{"formula": "arsenic on the Ge(111) surface strained by +0.5%", "xc": "VASP (PBE)", "remark": "counted from the hydrogen-terminated face", "induced surface stress [N/m]": 2.76}
{"formula": "⅔ I + ⅓ H on Si(111)", "xc": "VASP (PBE)", "remark": "counted from the hydrogen-terminated face", "induced surface stress [N/m]": -0.751}
{"formula": "CN on the C face of 3C-SiC(111) at −1% strain", "xc": "PBEsol", "remark": "counted from the hydrogen-terminated face", "induced surface stress [N/m]": -2.54}
{"formula": "C-face 3C-SiC(111) with 1/3 ML each of CN, F and P under +2% strain", "xc": "PBEsol", "remark": "counted from the hydrogen-terminated face", "induced surface stress [N/m]": -4.84}